First-principles data

Si-Si bond cleavage in Si(SiH3)F2-SiH3 (a cluster model of silicon) by HF in aqueous solution, 6 additional explicit H₂O, etchant at 1 mol L⁻¹, alternative pathway (associative) rather than the lowest found by PBE0-D3(BJ)/SMD//B3LYP-D4 (remark: this method missed its lab check) → ΔG‡(25 °C, largest rise from reactants or any earlier minimum) 84.4 kJ mol⁻¹
an SnS-type monolayer of SnTe, at -2% biaxial strain, uniform polarization reversal at fixed lattice, at the transition state by r2SCAN+rVV10 (remark: not checked against measurements) → shortest Sn–Te bond length for 5-coordinate Sn 2.90 Å, distance from 5-coordinate Sn to its farthest Te neighbor 3.20 Å
gas-phase ligand exchange via proton transfer TaCl5 + HN(CH3)2 → Ta(N(CH3)2)Cl4 + HCl by ωB97X-D3(BJ) → entropy of activation at 298 K with respect to the free reactants (singlet channel, 1 bar standard state) -166.1 J/(mol K), zero-point energy correction to the activation enthalpy from separated reactants (singlet pathway) -8.4 kJ mol⁻¹
gas-phase reaction Hf(N(CH3)2)4 + cyclo[NHSiH2NHSiH2] → Hf(NHSiH2NHSiH2N(CH3)2)(N(CH3)2)3, second reactant: a molecular model of a silazane ring of two Si; surface modeled: silicon nitride by ωB97M-V//ωB97X-D3(BJ) (remark: not checked against measurements; a structure keeps a stray imaginary mode) → 298 K enthalpy of the transition structure for elementary step 2 of 2 on the singlet PES relative to infinitely separated reactants -78.6 kJ mol⁻¹
Cu occupying an Al site at the coincidence-site-lattice Σ3 (112)[1-10] symmetric tilt boundary in L1_2 Al3Sc, one solute per 1.64 nm² of boundary area by RPBE (remark: not checked against measurements; the cut leaves faces that lie above the crystal's plain ones) → solute-induced change in the work of separation per solute atom in the Rice-Wang model, lowest-energy site on either fracture surface (negative = embrittling) -0.23 eV
gas-phase reaction MoCl5 + SiF(OSiH3)3 → MoCl4F + SiCl(OSiH3)3, second reactant: a molecular model of a fluoride; surface modeled: silica by ωB97M-V//ωB97X-D3(BJ) (remark: not checked against measurements) → ΔH‡(298 K) relative to separated reactants on the doublet surface 73.8 kJ mol⁻¹
gaseous Mo(OH), name: hydroxomolybdenum by PBE0-D3(BJ)//ωB97X-D3(BJ) (remark: not checked against measurements) → IE_v 7.66 eV, adiabatic ionization energy 7.57 eV, vertical electron affinity 0.47 eV, AEA 0.50 eV, vertical electron detachment energy of the anion 0.52 eV
reaction of gaseous MoCl4 with 6 SiH2Cl2(g) to give solid MoSi2, 4 SiCl4(g) and 6 H2(g) by optB88-vdW//rev-vdW-DF2 (remark: this method missed its lab check, putting depositions too far uphill) → ZPE-uncorrected reaction energy (electronic energies only) -3.73 eV, free energy of reaction, ΔGr, at 200 °C and a partial pressure of 1 bar for each gas -4.58 eV, free energy of reaction, ΔGr, at 300 °C and a partial pressure of 1 bar for each gas -4.71 eV, free energy of reaction, ΔGr, at 400 °C and a partial pressure of 1 bar for each gas -4.85 eV
a-InGaZnO4 (cooling rate 270 K/ps), O atom (bonded to 3 In and 1 Ga; 2.91 Å from the defect) at an O vacancy (charge +2; the missing O was bonded to 2 In and 2 Zn; nearest metals In at 2.2 Å, In at 2.4 Å, Zn at 2.7 Å, Zn at 2.9 Å and Zn at 3.1 Å) by DFT-r2SCAN (remark: not checked against measurements; a learned potential made the glass; without the cell's charged background, about 0.2 eV higher per unit of positive charge; with the core hole its sign may differ) → O 1s XPS binding energy shift (initial-state approximation) referenced to the mean of all O sites in the defect-free film 1.03 eV, change in the atom's initial-state O 1s binding energy on introducing the defect 0.20 eV
isolated neutral Be–N atom pair, state: lowest found, energy reference: free atoms by scalar-relativistic Hartree-Fock (remark: not checked against measurements) → interatomic potential at 1.2 Å 2.048 eV, interatomic potential at 1.3 Å 0.347 eV
gas-phase ligand exchange via proton transfer TaCl5 + (CH3)3CNH2 → Ta((CH3)3CNH)Cl4 + HCl by ωB97M-V//ωB97X-D3(BJ) (remark: this method missed its lab check on activation energies) → enthalpy of activation at 298 K (singlet pathway, from separated reactants) 27.0 kJ mol⁻¹
gas-phase dissociative ionization e⁻ + Se(SiMe3) → Se + SiMe3⁺ + 2 e⁻ by ωB97M-V//ωB97X-D3(BJ) (remark: not checked against measurements) → 0 K thermochemical limit for the reaction 9.56 eV
one He atom on free-standing pristine graphene by rev-vdW-DF2 on r2SCAN+rVV10 geometries (remark: r2SCAN+rVV10 missed its lab check on the few such cases measured; partly strain, at r2SCAN+rVV10's lattice constant) → permeation transition-state energy relative to the gas phase 10.26 eV, Ea for membrane permeation (from the physisorbed state) 10.28 eV
wurtzite GaN [P63mc], interstitial N, charge +1, spin 1, about Cs symmetry, nucleus: Ga with 4 N at 1.92 to 1.95 Å, 4.56 Å from the atom with the most spin, mean of 2 alike by PBEsol on HSE06 geometries → ⁶⁹Ga nuclear quadrupole coupling eQV_zz/h -6.86 MHz, integrated spin magnetization in the atom's Voronoi volume 0.004 electrons
gaseous Mg(SiH3)Cl, name: chloro(silyl)magnesium by CCSD(T)//ωB97X-D3(BJ) (remark: not checked against measurements) → IE_v 9.68 eV, adiabatic ionization energy 8.96 eV, vertical electron affinity 0.17 eV, AEA 0.84 eV, vertical electron detachment energy of the anion 1.50 eV
Ag-doped Al(111) (one substitutional Ag in the topmost layer) by BEEF-vdW on rescaled rev-vdW-DF2 geometries (remark: the same calculation in rev-vdW-DF2 missed its lab check on pure metals) → Ag_Al defect formation energy with chemical potentials from solid Ag and solid Al -0.07 eV, ΔE_seg (this site minus the equivalent site at 4.7 Å depth) -0.35 eV